Within r2SCAN, strontium hexafluoroplumbate(IV) (R-3, No. 148) (sheared by +6.75% between the [1-100] and [11-20] axes) is found to have an average nearest-neighbor distance of 2.113 angstrom, a shortest center-to-vertex distance in the Pb coordination polyhedron of 2.066 angstrom and a longest Pb–X distance (X = first-shell neighbor) of 2.077 angstrom.